Calculated properties

first intermediate in the aqueous cleavage of the Si-Si bond of SiH-Si at a corner of a ten-atom cage cut from silicon and capped with H, as on a (111) face (a cluster model of silicon) by NH2O⁻, 3 further explicit waters, etchant at 1 mol/L, associative path; at this point: adduct by B3LYP-D4/C-PCM -> Si-Si bond distance (bond to the leaving group) 2.357 Å, Si–O distance to the incoming group 1.877 Å, angle between the newly bound group and the leaving group at the reaction center 89 °
the intermediate in the aqueous oxidation of the Si-Si bond of Si(OH)F-Si on an edge of a ten-atom cage cut from silicon and capped with H, as on a (100) face (a cluster model of silicon) by H2O2 with NH3, 3 further explicit waters, etchant at 1 mol/L, its parts already together, multistep oxidation; at this point: adduct by B3LYP-D4/C-PCM -> Si-Si bond distance (bond to the leaving group) 2.375 Å